DFT results

Si(111):H (1 H per top Si), etch step (*Si)GeHCl2 + HCl(g) → *SiH + GeHCl3(g) (HCl breaking the last Ge-Si back bond), 1.15 nm² cell
functional: transition-state theory on HSE06-D3(BJ)//r²SCAN+rVV10
remark: r2SCAN+rVV10 missed its lab check on barriers
log base 10 of the number of barrier crossings per second per open site from the gas at 25 °C and 1 Torr: -27.3
log base 10 of the number of barrier crossings per second per open site from the gas at 250 °C and 1 Torr: -14.4
log base 10 of the number of barrier crossings per second per open site from the gas at 600 °C and 1 Torr: -7.5
log10 of the rate constant in s⁻¹ for reaction from the adsorbed state at 25 °C: -22.2
log10 of the rate constant in s⁻¹ for reaction from the adsorbed state at 250 °C: -7.8
log10 of the rate constant in s⁻¹ for reaction from the adsorbed state at 600 °C: -0.1